Mg2In3MnS8 (magnesium indium manganese sulfide) (space group R-3m), neutral Mg vacancy, 28-site supercell by PBEsol+DMFT → maximum long-time d-shell magnetic moment in the paramagnetic phase 3.306 Bohr magnetons, largest instantaneous d-shell magnetic moment 3.520 Bohr magnetons